formula  case  theory  remark  result
MoCl4 + O2 + H2 thermal ALD of Mo on an Mo(111) substrate, reactants dosed in the order listed  doses: 10 Pa for 2 s then 100 Pa for 10 s then 100 Pa for 10 s, with 5 s purges  a mean-field microkinetic model on RPBE//rev-vdW-DF2 (worse than guessing on published processes)  this model missed its lab check; saturation is unsure, as dense layers rebuild the surface; no growth of Mo, with solid Mo4O11 favoured; that may be false, as this functional puts deposition too far uphill; the outcome rests on a by-product's vapour pressure, which is very unsure  net per-cycle Mo growth at 300 °C -0.10 atoms/nm²
thermal ALD, film: Mo5Si3, starting surface: Mo5Si3(110), Si-terminated, pulse sequence: MoO2Br2, SiH3Cl  doses: 10 Pa for 2 s then 100 Pa for 10 s, with 5 s purges  a mean-field microkinetic model on r²SCAN+rVV10//rev-vdW-DF2 (worse than guessing on published processes)  this model missed its lab check; some by-products' volatility is assumed; saturation is unsure, as dense layers rebuild the surface; no growth of Mo5Si3, with solid SiO2 favoured; that may be false, as this functional puts deposition too far uphill  net per-cycle Mo growth at 400 °C 0.00 atoms/nm²; net per-cycle Si growth at 400 °C 0.00 atoms/nm²
Mo(CO)6-then-SiH3N(CH3)2 thermal ALD of MoSi2 on Mo/Si-terminated tetragonal MoSi2 (110)  doses: 10 Pa for 2 s then 100 Pa for 10 s, with 5 s purges  a mean-field microkinetic model on rev-vdW-DF2 (worse than guessing on published processes)  this model missed its lab check; growth from the precursor alone may be false; the model has no sink for the precursor's carbon, so any that stays limits growth; saturation is unsure, as dense layers rebuild the surface; no growth of MoSi2, with solid C favoured; that may be false, as this functional puts deposition too far uphill; the precursor alone deposits more if its residues can form a compound  net per-cycle Mo growth at 400 °C 0.0073 atoms/nm²; net per-cycle Si growth at 400 °C 0.015 atoms/nm²
Mo2N deposited by thermal ALD (MoCl4 pulse, then (CH3)2NNH2 pulse) on Mo/N-terminated β-Mo2N(001)  doses: 10 Pa for 2 s then 100 Pa for 10 s, with 5 s purges  a mean-field microkinetic model on optB88-vdW//rev-vdW-DF2 (worse than guessing on published processes)  this model missed its lab check; the model lacks some of a nitride's states, so a lack of growth may be false; no growth of Mo2N, with solid MoCl2 favoured; that may be false, as this functional puts deposition too far uphill  net per-cycle Mo growth at 100 °C 0.00 atoms/nm²; net per-cycle N growth at 100 °C 0.00 atoms/nm²